Calculated properties

1. ordered In0.5Ga0.5S (space group Cm): r²SCAN+rVV10 lowest zone-centre optical mode frequency 35 1/cm, ω_max(Γ) with LO–TO splitting 339 1/cm
2. Sr2YSbO6 (space group Fm-3m): r²SCAN+rVV10 lowest zone-centre optical mode frequency -173 1/cm, ω_max(Γ) with LO–TO splitting 829 1/cm
3. BaMg2P2 (space group P-3m1): r²SCAN+rVV10 lowest zone-centre optical mode frequency 108 1/cm, ω_max(Γ) with LO–TO splitting 372 1/cm, average polar-mode frequency ⟨ω⟩ 166 1/cm
4. ZnBeSi2O6 (space group R-3): r²SCAN+rVV10 lowest zone-centre optical mode frequency 51 1/cm, ω_max(Γ) with LO–TO splitting 1109 1/cm
5. PbGa2GeS6 (space group P1): r²SCAN+rVV10 lowest zone-centre optical mode frequency 47 1/cm, ω_max(Γ) with LO–TO splitting 435 1/cm, average polar-mode frequency ⟨ω⟩ 63 1/cm
6. RbAuBr3 (space group C2/m): r²SCAN+rVV10 lowest zone-centre optical mode frequency 32 1/cm, ω_max(Γ) with LO–TO splitting 242 1/cm, average polar-mode frequency ⟨ω⟩ 53 1/cm
7. KCaBr3 (space group Cmcm): r²SCAN+rVV10 lowest zone-centre optical mode frequency 43 1/cm, ω_max(Γ) with LO–TO splitting 254 1/cm, average polar-mode frequency ⟨ω⟩ 95 1/cm
8. ordered Zr0.5Ti0.5S2 (space group P2/m): r²SCAN+rVV10 lowest zone-centre optical mode frequency 49 1/cm, ω_max(Γ) with LO–TO splitting 371 1/cm
9. As2TeS2 (space group P21/c): r²SCAN+rVV10 lowest zone-centre optical mode frequency 21 1/cm, ω_max(Γ) with LO–TO splitting 374 1/cm
10. K4HgSb2 (space group R-3m): r²SCAN+rVV10 lowest zone-centre optical mode frequency 24 1/cm, ω_max(Γ) with LO–TO splitting 203 1/cm
11. Y2Te5O13 (space group P-1): r²SCAN+rVV10 lowest zone-centre optical mode frequency 54 1/cm, ω_max(Γ) with LO–TO splitting 845 1/cm, lowest principal static relative permittivity 11.43
12. defect chalcopyrite zinc indium selenide: r²SCAN+rVV10 lowest zone-centre optical mode frequency 67 1/cm, ω_max(Γ) with LO–TO splitting 239 1/cm
13. BaB2Se6 (space group Cmce): r²SCAN+rVV10 lowest zone-centre optical mode frequency 17 1/cm, ω_max(Γ) with LO–TO splitting 654 1/cm
14. TlTaBr6 (space group C2/c): r²SCAN+rVV10 lowest zone-centre optical mode frequency 10 1/cm, ω_max(Γ) with LO–TO splitting 242 1/cm
15. Zn3AlAsTe3 (space group R3m): r²SCAN+rVV10 lowest zone-centre optical mode frequency 55 1/cm, ω_max(Γ) with LO–TO splitting 367 1/cm
16. CsBi2ClF6 (space group Amm2): r²SCAN+rVV10 lowest zone-centre optical mode frequency 25 1/cm, ω_max(Γ) with LO–TO splitting 492 1/cm, average polar-mode frequency ⟨ω⟩ 44 1/cm
17. TlTaCl6 (space group C2/c): r²SCAN+rVV10 lowest zone-centre optical mode frequency 22 1/cm, ω_max(Γ) with LO–TO splitting 383 1/cm
18. cristobalite-type boron phosphate: r²SCAN+rVV10 lowest zone-centre optical mode frequency 248 1/cm, ω_max(Γ) with LO–TO splitting 1273 1/cm
19. Li2BeF4 (space group Cmcm): r²SCAN+rVV10 lowest zone-centre optical mode frequency -17 1/cm, ω_max(Γ) with LO–TO splitting 923 1/cm
20. K2PtAs2 (space group Cmcm): r²SCAN+rVV10 lowest zone-centre optical mode frequency 35 1/cm, ω_max(Γ) with LO–TO splitting 299 1/cm
21. BiBr2F (space group Cmcm): r²SCAN+rVV10 lowest zone-centre optical mode frequency -32 1/cm, ω_max(Γ) with LO–TO splitting 382 1/cm
22. AlCl3 (aluminum trichloride) (space group C2/m): r²SCAN+rVV10 lowest zone-centre optical mode frequency 119 1/cm, ω_max(Γ) with LO–TO splitting 496 1/cm
23. LiGeBr3 (space group P63): r²SCAN+rVV10 lowest zone-centre optical mode frequency 53 1/cm, ω_max(Γ) with LO–TO splitting 303 1/cm, average polar-mode frequency ⟨ω⟩ 123 1/cm
24. NaTl2ScF6 (space group Fm-3m): r²SCAN+rVV10 lowest zone-centre optical mode frequency 45 1/cm, ω_max(Γ) with LO–TO splitting 540 1/cm
25. NaYHgS3 (space group P21/m): r²SCAN+rVV10 lowest zone-centre optical mode frequency 39 1/cm, ω_max(Γ) with LO–TO splitting 411 1/cm
26. KCu2NbS4 (space group P2): r²SCAN+rVV10 lowest zone-centre optical mode frequency 87 1/cm, ω_max(Γ) with LO–TO splitting 456 1/cm
27. Lu2AgCuTe4 (space group P2/m): r²SCAN+rVV10 lowest zone-centre optical mode frequency 22 1/cm, highest phonon frequency 171 1/cm
28. LaHg2Zn2 (space group I4/mmm): PBEsol lowest zone-centre optical mode frequency 52 1/cm, highest zone-centre vibrational wavenumber excluding the longitudinal-optical (LO) shift 229 1/cm, frequency of La vibrating in phase with its periodic images 79 1/cm
29. HgInTeCl3 (space group P21/m): r²SCAN+rVV10 lowest zone-centre optical mode frequency 28 1/cm, ω_max(Γ) with LO–TO splitting 291 1/cm
30. MgP2O6 (space group C2/c): r²SCAN+rVV10 lowest zone-centre optical mode frequency 86 1/cm, ω_max(Γ) with LO–TO splitting 1383 1/cm
31. Na4HgSb2 (space group R-3m): r²SCAN+rVV10 lowest zone-centre optical mode frequency 9 1/cm, ω_max(Γ) with LO–TO splitting 207 1/cm
32. K2PdS2 (space group Immm): r²SCAN+rVV10 lowest zone-centre optical mode frequency 94 1/cm, ω_max(Γ) with LO–TO splitting 344 1/cm